| Formula | Symmetry | Functional | Heat of formation [eV/atom] |
|---|---|---|---|
| TaRhRu2 | I-4m2 | MACE-MPA-0 (machine-learned potential) | -0.3 |
| MgAg2Sn | P4/mmm, No. 123 | r²SCAN | -0.1 |
| ScGe2GaSeS4 | Cm, No. 8 | r²SCAN | -0.8 |
| In2Ga3AsSb4 | Imm2 | PET-OMat-S (machine-learned potential) | -0.1 |